1. Fe3Mn2 (Fmmm): DFT (PBEsol) lattice constant a 2.768 Å, lattice constant b 3.920 Å, lattice constant c 19.77 Å, density 8.587 g/cm³, mean distance to the nearest neighbour 2.385 Å, shortest distance from Mn to its first shell of neighbours 2.364 Å
2. AlGa4BN6 (R3), +2% uniaxial deformation along [0001]: DFT (r2SCAN) lattice constant a 5.295 Å, lattice constant c 15.26 Å, density 5.387 g/cm³, mean distance to the nearest neighbour 1.788 Å, shortest distance from B to its first shell of neighbours 1.642 Å, longest distance from B to its first shell of neighbours 1.708 Å
3. Zn6CuMn (P4/mmm), biaxial ε_∥ = +1%, (001) plane: DFT (r2SCAN) lattice constant a 4.000 Å, lattice constant c 6.793 Å, density 7.803 g/cm³, mean distance to the nearest neighbour 2.608 Å, shortest distance from Zn to its first shell of neighbours 2.592 Å, longest distance from Zn to its first shell of neighbours 2.829 Å
4. ZrSHCl (R3m), -2.4% uniaxial strain along [1-100]: r2SCAN+D3(BJ) lattice constant a 3.440 Å, lattice constant c 19.23 Å, density 3.976 g/cm³, mean distance to the nearest neighbour 2.275 Å, shortest distance from Cl to its first shell of neighbours 2.598 Å, longest distance from Cl to its first shell of neighbours 2.698 Å
5. BaLaNO (Cm): DFT (r2SCAN) lattice constant a 6.596 Å, lattice constant b 3.809 Å, lattice constant c 6.723 Å, density 6.372 g/cm³, mean distance to the nearest neighbour 2.608 Å, mean distance from Ba to its 6 nearest neighbours 2.839 Å
6. SnHgAg2S3Se (Cm), -1% uniaxial deformation along [010]: DFT (r2SCAN) lattice constant a 8.288 Å, lattice constant b 8.083 Å, lattice constant c 7.331 Å, density 5.800 g/cm³, mean distance to the nearest neighbour 2.488 Å, shortest distance from Sn to its first shell of neighbours 2.422 Å
7. Al3PAsSb (Imm2): DFT (r2SCAN) lattice constant a 4.083 Å, lattice constant b 4.084 Å, lattice constant c 17.32 Å, density 3.549 g/cm³, mean distance to the nearest neighbour 2.470 Å
8. Cs2K2BeAs2 (R-3m): hybrid DFT (HSE06) lattice constant a 5.836 Å, lattice constant c 28.13 Å, density 3.019 g/cm³, mean distance to the nearest neighbour 2.941 Å, mean distance from Cs to its 10 nearest neighbours 3.958 Å
9. AlGaSc2N4 (P4/mmm), at 4.5 gigapascals: hybrid DFT (HSE06) lattice constant a 3.049 Å, lattice constant c 8.652 Å, density 5.010 g/cm³, mean distance to the nearest neighbour 2.125 Å, shortest distance from Sc to its first shell of neighbours 2.136 Å, longest distance from Sc to its first shell of neighbours 2.191 Å
10. Pt2Ir2Sr4C3N (Fmmm): DFT (r2SCAN) lattice constant a 7.624 Å, lattice constant b 7.676 Å, lattice constant c 16.02 Å, density 8.323 g/cm³, mean distance to the nearest neighbour 2.177 Å
11. Zn2Au2Sr (Fmmm): DFT (r2SCAN) lattice constant a 6.014 Å, lattice constant b 6.044 Å, lattice constant c 11.73 Å, density 9.536 g/cm³, mean distance to the nearest neighbour 2.761 Å, mean distance from Au to its 5 nearest neighbours 2.660 Å
12. ScZrSnC (P-6m2): DFT (r2SCAN) lattice constant a 3.373 Å, lattice constant c 14.72 Å, density 6.111 g/cm³, mean distance to the nearest neighbour 2.506 Å